DFT results

* monoclinic CaSeF6 [C2/m, monoclinic]: GGA-PBEsol atomic volume 17.2 Å³/atom